First-principles data

DFT (r2SCAN) gives an O atom (bonded to 1 In, 1 Ga and 2 Zn; 3.05 Å from the defect) at interstitial H (charge -1; as a hydroxyl; nearest metals Zn at 2.4 Å, Zn at 2.5 Å, In at 2.6 Å, In at 2.6 Å and In at 2.7 Å) in amorphous In-Ga-Zn oxide (In:Ga:Zn = 2:1:3) (remark: such values missed their lab check; a learned potential made the glass; metals trap two of the electrons, and in HSE06 such forms are almost never as stable as charge +1; includes a lasting rearrangement of the glass) a ¹⁷O quadrupolar coupling constant C_Q of 3.36 MHz and a η (EFG) of 0.71. ωB97M-V//r2SCAN+rVV10 predicts that the reaction Ru(dmbd)(CO)3 → Ru(dmbd)(CO)2* + CO (Ru(dmbd)(CO)3 = tricarbonyl(2,3-dimethylbutadiene)ruthenium) on model SiOCH: methylated a-SiO2, 2.8 Si-CH3 nm⁻², 1.4 OH nm⁻² (1.45 nm² cell) (remark: not checked against measurements; one patch of a glass that a learned potential made; the slab may have a lower form) has a final-state energy with products adsorbed, relative to reactants at infinite separation of 0.41 eV, a ΔE, separated reactants → separated products of 0.75 eV and a by-product desorption energy of 0.33 eV. hybrid DFT (HSE06) predicts that the Ti interstitial in monoclinic hafnium(IV) oxide (remark: a lower state may be missing; this method missed its lab check on levels) has a 0–0 transition energy for hole capture starting from charge state +2 of 3.25 eV, a dFC (hole capture, initial charge state +2) of 0.94 eV, an average phonon energy ⟨ħω⟩ for hole trapping at a defect of charge +2 of 64 meV, a HR factor S, lower limit (h⁺ capture, charge state +2) of 14.7, a classical energy barrier for hole capture by multiphonon emission at charge +2 of 1.42 eV and a PL peak position for radiative hole capture by the +2 charge state of 2.31 eV. optB86b-vdW on r2SCAN geometries gives Ru on W's site in WSi2 in I4/mmm (remark: not checked against measurements; may not be converged with the cell's size) an E_sol(Ru), μ_Ru = E_bulk(Ru), μ_W = E_bulk(W) of 0.42 eV.